First-principles data

- RhNi4 in I4/mmm, +2% biaxial strain in the (001) plane, other dimensions held: DFT (PBEsol) theoretical E_gap 0.00 eV
- trigonal CaCu5As4 in P-3m1: DFT (PBEsol) N(E) within ~0.2 eV of EF 0.404 states/eV per atom
- tetragonal antimonyl bromide in P4/nmm: HSE06+BSE median optical transition energy 5.097 eV
- tetragonal SrCu2SiS4 in P-42c, at 6 gigapascals: GLLB-SC theoretical E_gap 2.48 eV; vs experiment: SrCu2SiS4 (trigonal) at ambient pressure: band gap = 3.04 eV